compound & symmetry & case & theory & remark & density of states within about 0.4 eV of the Fermi energy [states/eV per atom] \\
\hline
hexagonal WTi$_{2}$C$_{2}$Si & #194 & - & HSE06 & - & 0.350 \\
tetragonal intermetallic SrMgAlSn$_{2}$ & #119 & point defect Ga$_\text{Sn}$, 1-in-10 replacement & r²SCAN & - & 0.371 \\
monoclinic intermetallic Zn$_{12}$In & #12 & point defect V$_\text{Zn}$ (q = 0) (site 3 of 3), 26-atom supercell & r2SCAN+SOC & - & 0.316 \\
La8PtPd5 & I-4 & Au substituting for Pd (site 1 of 2), 1 in 10 & r²SCAN & - & 0.969 \\
Ti2Ta2Ru3Cu & R3m & - & HSEsol & - & 0.362 \\
orthorhombic Y$_{4}$CN & #74 & - & LDA & - & 0.903 \\
hexagonal niobium(IV) carbide & #187 & - & PBEsol & - & 0.750 \\
hexagonal MgIn$_{2}$P$_{2}$ (magnesium indium phosphide) & #194 & point defect Si$_\text{P}$, 1-in-16 replacement & HSE06 & - & 0.108 \\
orthorhombic Ti$_{3}$ZnN (titanium zinc nitride) & #63 & - & r2SCAN+D3(BJ) & - & 0.643 \\
monoclinic Au$_{2}$SiSb$_{5}$Se$_{6}$ & #8 & dopants on mutually distant sites & LDA & - & 0.348 \\
tetragonal intermetallic LaAg$_{3}$Al & #107 & - & r²SCAN & - & 0.688 \\
Y2Cu3Si & Fmmm & neutral Si vacancy, 36-atom cell & PBEsol & - & 0.630 \\
tetragonal ordered Zr$_{0.25}$Ti$_{0.75}$Fe & #123 & point defect Ti$_\text{Zr}$ (q = 0), 32-atom supercell & PBEsol & doubtful & 0.560 \\
tetragonal Y$_{2}$SiS & #141 & point defect V$_\text{S}$ (q = 0), 32-atom supercell & HSEsol & - & 0.219 \\
tetragonal intermetallic YAuGa$_{6}$ & #123 & point defect Y$_\text{Ga}$ (q = 0) (next to 5 Ga), 32-atom supercell & r²SCAN & - & 0.295 \\
Ru3CoNi2Al6 & Amm2 & Au substituting for Ru (next to 8 Al, 2 Co, 1 Ni and 3 Ru), 1 in 6 & r²SCAN & - & 0.344 \\